Within HSE06 hybrid DFT, a V_O–H pair near the amorphous SiO2/β-Ga2O3(-201) heterointerface (site 1.0 Å deep in the β-Ga2O3 layer from interface 1) (remark: one site in one model; the passivant doesn't stay bonded at the defect; an unsure charge correction; its depth differs with its charge; not checked against measurements) is found to have a binding energy (positive if bound) relative to interstitial H 5.9 Å into the amorphous SiO2 (Fermi level at the VBM of β-Ga2O3) of 0.62 eV and a binding energy (positive if bound) relative to interstitial H 5.9 Å into the amorphous SiO2 (Fermi level at mid-gap of β-Ga2O3) of 0.62 eV.